crystal, symmetry, case, functional, remark, result
amorphous indium-gallium oxide (1:1 In:Ga), -, "In atom (neighbours O at 2.07, 2.09, 2.21, 2.22, 2.26 and 2.47 Å; nearest metal Ga at 2.95 Å; 3.39 Å from the defect) at an O vacancy (charge +2; the missing O was bonded to 1 In and 2 Ga; nearest metals Ga at 1.8 Å, Ga at 2.3 Å, In at 2.5 Å, In at 3.1 Å and In at 3.4 Å)", HSE06 on r2SCAN geometries, "such values missed their lab check, which had only other elements; a learned potential made the glass", indium-115 quadrupolar coupling C_Q -299 MHz; EFG tensor asymmetry 0.31
cubic yttrium oxide, "Ia-3, cubic", "Si–Si complex (Si_Y–Si_Y), in its lowest form at each charge", HSE06, not checked against measurements, "V_rel (q = +2, EF = VBM) -25.2 Å^3; charge-state +2 relaxation volume, Fermi level pinned to the conduction band edge -15.9 Å^3; (dE_f/dε_∥)_min over orientations, (001) biaxial strain, tension positive, q = +2, EF = E_VBM 107 meV/%; maximum dE_f/dε over defect orientations for biaxial tensile strain in the (001) plane, q = +2, EF at the VBM 338 meV/%; dE_f/dε for uniaxial stress ∥ [110] (ε > 0 in tension, q = +2, EF = E_VBM, min. over orientations) -18 meV/%; strain coefficient of the formation energy (tension positive) for uniaxial loading along [110] with free lateral relaxation, most positive over orientations, charge +2, Fermi level at EV 156 meV/%"
nickel monoaluminide, "Pm-3m, cubic", "in tension along [221], other stresses relaxed", r²SCAN, -, transverse strain ε⊥ orthogonal to [1-10] and the load under an applied tensile strain of 1% -0.5 %; transverse strain ε⊥ orthogonal to [1-10] and the load under an applied tensile strain of 2.5% -1.3 %; transverse strain ε⊥ orthogonal to [1-10] and the load under an applied tensile strain of 5% -2.4 %; transverse strain ε⊥ orthogonal to [1-10] and the load under an applied tensile strain of 7.5% -3.3 %
β-Si3N4, P63/m, "B on Si's site next to C on N's site, on the N site with 3 Si neighbours at a mean 1.73 Å, net spin 0 μB at charge +2 and 1 μB at charge +1", DD-r2SCAN, such values missed their lab check, "Eem^vert (e⁻ capture, initial q = +2) 4.20 eV; vertical photoionization energy for hole emission from charge state +2 2.75 eV"